First-principles data

compound; space group; case; functional; remark; result
B11 AuTi; -; under +1.12% shear between [110] and [001]; DFT-LDA; -; "electronic DOS in a window of about ±0.2 eV centered on the Fermi energy 0.512 states/eV per atom; average vF 4.278 10⁵ m/s; strain energy Es 0.666 meV per atom; τ_shear 1.172 GPa"
La2CdCu; Amm2; -; r2SCAN+D3(BJ)-ATM+SOC; -; "electronic DOS in a window of about ±0.2 eV centered on the Fermi energy 1.035 states/eV per atom; average vF 2.610 10⁵ m/s"
Pt₃Mg₅; Cmmm; -; r2SCAN+SOC; -; electronic DOS in a window of about ±0.2 eV centered on the Fermi energy 0.289 states/eV per atom
Pd₅Ti; Cmmm; -; WC; -; electronic DOS in a window of about ±0.2 eV centered on the Fermi energy 0.586 states/eV per atom
AlGaNi₂; P6₃/mmc; -; GGA-PBEsol; -; electronic DOS in a window of about ±0.2 eV centered on the Fermi energy 0.445 states/eV per atom
B1 InAs; -; ε = -4.5% along [110], all other strain components zero; r²SCAN; -; "electronic DOS in a window of about ±0.2 eV centered on the Fermi energy 0.501 states/eV per atom; average vF 8.020 10⁵ m/s; axial stress under uniaxial loading (tensile positive) -6.571 GPa"
In₂NiAgAu₂; C2; +3% (010) biaxial strain; DFT-LDA; -; electronic DOS in a window of about ±0.2 eV centered on the Fermi energy 0.434 states/eV per atom
Zr₂InScC₄; Cmmm; using the ScInZr₂N₄ cell parameters; r²SCAN; -; electronic DOS in a window of about ±0.2 eV centered on the Fermi energy 0.508 states/eV per atom
ZrNbRuC; P63mc; -; HSE; -; electronic DOS in a window of about ±0.2 eV centered on the Fermi energy 0.383 states/eV per atom
CuMg₂; P6₃/mmc; using the Mg₂Pd cell parameters; GGA-PBEsol; -; "electronic DOS in a window of about ±0.2 eV centered on the Fermi energy 0.303 states/eV per atom; direction-averaged ωp 7.266 eV; ab-plane unscreened plasma frequency 7.381 eV; unscreened plasma frequency along c 7.031 eV; orientation-averaged ρλ product 10.25 10⁻¹⁶ Ω m²; ρλ figure of merit for basal-plane transport 10.11 10⁻¹⁶ Ω m²"
PtPdRhZr; Pmmm; -; HSE; -; "electronic DOS in a window of about ±0.2 eV centered on the Fermi energy 0.572 states/eV per atom; average vF 4.266 10⁵ m/s; G_VRH 103.4 GPa; E_Hill 268.4 GPa; Hill-averaged Poisson ratio 0.298; polycrystalline P-wave velocity 5.219 km s⁻¹"
AuNiY₂C; P4/mmm; -; GGA-PBEsol; -; "electronic DOS in a window of about ±0.2 eV centered on the Fermi energy 0.646 states/eV per atom; G_VRH 53.84 GPa; E_Hill 140.6 GPa; C11 213.4 GPa; C12 50.70 GPa; C13 69.31 GPa"
CuW₂Ta₂; C2/m; -; HSE; -; electronic DOS in a window of about ±0.2 eV centered on the Fermi energy 0.538 states/eV per atom
AuCuY₂; Fm3̄m; using the Y₂CuGa cell parameters; SCAN; -; "electronic DOS in a window of about ±0.2 eV centered on the Fermi energy 0.533 states/eV per atom; average vF 5.073 10⁵ m/s"
Sb; I4/mmm; -; MN15-L; -; "electronic DOS in a window of about ±0.2 eV centered on the Fermi energy 0.670 states/eV per atom; average vF 14.13 10⁵ m/s"
Mg₃Ba₂Si; R3̄m; -; DFT-LDA; -; electronic DOS in a window of about ±0.2 eV centered on the Fermi energy 0.639 states/eV per atom
InB₃Sb₂As₂; Amm2; -4.5% biaxial (001) strain at constant perpendicular cell length; PBEsol+D3(BJ); -; electronic DOS in a window of about ±0.2 eV centered on the Fermi energy 0.187 states/eV per atom
NiCoHfSi₃; R3m; under 2 GPa pressure; DFT-LDA; -; electronic DOS in a window of about ±0.2 eV centered on the Fermi energy 0.350 states/eV per atom
Fe₃SnGe₂; P6/mmm; [112̄0] axis strained uniaxially by -1.5%; r2SCAN+SOC; -; "electronic DOS in a window of about ±0.2 eV centered on the Fermi energy 0.530 states/eV per atom; largest local magnetic moment (spin contribution) 2.355 μB; largest single-atom μ_orb (magnitude) 0.055 μB"
Al₄CuIr₂Mo; P4mm; -; PBEsol+SOC; -; "electronic DOS in a window of about ±0.2 eV centered on the Fermi energy 0.522 states/eV per atom; largest local magnetic moment (spin contribution) 0.358 μB; largest single-atom μ_orb (magnitude) 0.011 μB"
Ta4FeCo; I422; -; AM05; -; electronic DOS in a window of about ±0.2 eV centered on the Fermi energy 0.997 states/eV per atom
AlGaNAs; Pmn2₁; using the GaAlNP cell parameters; PBEsol+D4; -; electronic DOS in a window of about ±0.2 eV centered on the Fermi energy 0.088 states/eV per atom
Y₃C; R3̄c; using the Y₃O cell parameters; r²SCAN; -; electronic DOS in a window of about ±0.2 eV centered on the Fermi energy 1.271 states/eV per atom
GaPtSc; P6̄2m; -; BEEF-vdW; -; electronic DOS in a window of about ±0.2 eV centered on the Fermi energy 0.663 states/eV per atom
AgCo₂Zr₂; Immm; using the Zr₂Co₂Cu cell parameters; r²SCAN; -; electronic DOS in a window of about ±0.2 eV centered on the Fermi energy 0.792 states/eV per atom
Pb₄YSr; I4̄m2; -; MS-B86bl; -; electronic DOS in a window of about ±0.2 eV centered on the Fermi energy 0.563 states/eV per atom
HfWSe2Te2; P-6m2; -; r2SCAN+rVV10; -; electronic DOS in a window of about ±0.2 eV centered on the Fermi energy 0.287 states/eV per atom
CuLa₄Mg; P4/mmm; -; WC; doubtful; electronic DOS in a window of about ±0.2 eV centered on the Fermi energy 1.365 states/eV per atom
B2 MnNi; Pm3̄m; -; GGA-PBEsol; -; "electronic DOS in a window of about ±0.2 eV centered on the Fermi energy 0.766 states/eV per atom; average vF 3.535 10⁵ m/s; spin polarization around the Fermi energy -64.40 %; largest local magnetic moment (spin contribution) 3.428 μB"
Co₂V; Immm; -; r²SCAN; doubtful; "electronic DOS in a window of about ±0.2 eV centered on the Fermi energy 0.836 states/eV per atom; average vF 3.408 10⁵ m/s; spin polarization around the Fermi energy -24.46 %; largest local magnetic moment (spin contribution) 1.557 μB"
PdAuTiMg; F4̄3m; -; GGA-PBEsol; -; "electronic DOS in a window of about ±0.2 eV centered on the Fermi energy 0.826 states/eV per atom; average vF 3.749 10⁵ m/s; G_VRH 44.83 GPa; E_Hill 121.2 GPa; C11 168.2 GPa; C12 120.8 GPa"
RhLa₂Te; R3̄m; -; GGA-PBEsol; -; "electronic DOS in a window of about ±0.2 eV centered on the Fermi energy 0.627 states/eV per atom; average vF 4.304 10⁵ m/s; G_VRH 27.22 GPa; E_Hill 71.82 GPa; C11 100.6 GPa; C12 43.43 GPa"